DFT results

| Crystal | Space group | Case | Functional | Bulk modulus [GPa] |
|---|---|---|---|---|
| Ca2Sc3Se6 | No. 12 | on the lattice of Ca2Sc3S6 | r²SCAN | 92 |